When monoclinic Ga₂ScYN₄ in C2/m (at the lattice parameters of YScIn₂N₄) is calculated with DFT (PBEsol), the calculated band gap is 1.37 eV.

When MgSnF6 in Fm-3m (at 8 GPa) is calculated with DFT (r2SCAN), the calculated band gap is 6.65 eV.